DFT results

MgHg3Se2Te2 (space group Cmm2) was studied in B1WC, where its theoretical smallest direct gap equals 0.667 eV. Within HSE06, cubic titanium disulfide (space group Fd3̄m) (-0.8% uniaxial strain along [001]) is found to have a theoretical smallest direct gap of 0.225 eV.